Computed values

Meep, on r2SCAN+rVV10 with the gap of HSE06 gives CuAu-ordered InAlAs2 (space group P-4m2) a wire-grid polarisation extinction ratio for 365 nm light of 25.3 dB and a WGP transmittance at 365 nm of 66 %. Meep, on r2SCAN+U+rVV10 with the gap of HSE06 gives V$_3$Si$_2$O$_8$ (space group Cmce) a wire-grid polarisation extinction ratio for 365 nm light of 0.4 dB and a WGP transmittance at 365 nm of 94 %. Meep, on r2SCAN predicts that Pd5GeSb (space group P63cm) (gap: HSE06, wavelength: 365, period: 100, width: 30, height: 150) has a wire-grid polarisation extinction ratio for 365 nm light of 21.4 dB and a WGP transmittance at 365 nm of 64 %. Meep, on r2SCAN gives Ho$_3$Sc$_2$S$_7$ (space group Cm) a wire-grid polarisation extinction ratio for 365 nm light of 9.8 dB and a WGP transmittance at 365 nm of 82 %. Meep, on r2SCAN gives SrHg$_2$In$_2$ (space group I4/mmm) a wire-grid polarisation extinction ratio for 365 nm light of 27.8 dB and a WGP transmittance at 365 nm of 70 %. Meep, on r2SCAN predicts that AgCuHgSnTe$_4$ (space group I-4) has a wire-grid polarisation extinction ratio for 365 nm light of 24.8 dB and a WGP transmittance at 365 nm of 67 %. Meep, on r2SCAN with the gap of HSE06 gives TlNi$_3$O$_6$ (space group Cmcm) a wire-grid polarisation extinction ratio for 365 nm light of 22.8 dB and a WGP transmittance at 365 nm of 68 %. Meep, on r2SCAN gives Y$_6$IrSe$_5$ (space group C2/m) a wire-grid polarisation extinction ratio for 365 nm light of 15.7 dB and a WGP transmittance at 365 nm of 72 %. Meep, on r2SCAN predicts that KMg$_5$Ga$_3$ (space group Cmcm) has a wire-grid polarisation extinction ratio for 365 nm light of 23.8 dB and a WGP transmittance at 365 nm of 70 %. Meep, on r2SCAN gives Hf$_3$ZnSi$_3$ (space group C2/m) a wire-grid polarisation extinction ratio for 365 nm light of 36.7 dB and a WGP transmittance at 365 nm of 64 %. Meep, on r2SCAN predicts that Fe$_3$GaGe$_2$ (space group P6/mmm) has a wire-grid polarisation extinction ratio for 365 nm light of 30.3 dB and a WGP transmittance at 365 nm of 65 %. Meep, on r2SCAN+rVV10 predicts that PbCu$_2$CdTe$_2$S$_2$ (space group C2) has a wire-grid polarisation extinction ratio for 365 nm light of 16.5 dB and a WGP transmittance at 365 nm of 72 %.